Computed values

r2SCAN+D3(BJ) predicts that Ti substituting for Hf (13-fold site) in Hf4RhZn (P4/mmm) (1 in 16) has a ΔE<sub>sub</sub> of 0.2 eV.

optPBE-vdW gives Co substituting for Cu in BaCu2Ga5 (Immm) (1 in 8) (remark: doubtful: it includes the strain energy of another functional's geometry) a ΔE<sub>sub</sub> of -0.3 eV.

GGA-PBEsol predicts that the Ti<sub>Y</sub> defect in yttrium iron silicide Y<sub>2</sub>Fe<sub>3</sub>Si (P6<sub>3</sub>/mmc, no. 194) (1-in-12 replacement) (remark: doubtful) has a ΔE<sub>sub</sub> of -0.3 eV.

PET-OMat-S (machine-learned potential) gives W substituting for Pu in PuRuB4 (Cmmm) (1 in 4) (remark: not the ground state) a ΔE<sub>sub</sub> of 3.8 eV.

r²SCAN gives the Co<sub>Pt</sub> defect (12-fold site) in Ti<sub>5</sub>Pt<sub>3</sub> intermetallic (P-4m2, no. 115) (1-in-12 replacement) a ΔE<sub>sub</sub> of 2.0 eV.

MACE-MPA-0 (machine-learned potential) predicts that the Se<sub>P</sub> defect (9-fold site) in calcium ruthenium phosphide CaRu<sub>6</sub>P<sub>4</sub> (P-6m2, no. 187) (1-in-12 replacement) has a ΔE<sub>sub</sub> of 2.5 eV.

r²SCAN gives the As<sub>N</sub> defect in Ag<sub>3</sub>NO<sub>3</sub>Se (R3c, no. 161) (1-in-4 replacement) a ΔE<sub>sub</sub> of -1.1 eV.

GGA-PBEsol gives the Al<sub>Ni</sub> defect (next to 4 Fe and 8 Ni) in FePtPdNi<sub>5</sub> intermetallic (P4/mmm, no. 123) (1-in-20 replacement) a ΔE<sub>sub</sub> of -1.4 eV.